DFT results

| compound | system | theory | minimum F-Zr distance between adsorbate F and surface Zr [Å] | shortest H···F hydrogen-bond distance (surface O-H donor) [Å] |
|---|---|---|---|---|
| atomic F adsorbed on hydroxylated monoclinic ZrO2(-111), with 2.3 terminal OH, 2.3 bridging OH and 2.3 H2O per nm² | 0.75/nm² coverage | r2SCAN+rVV10 | 2.01 | 1.83 |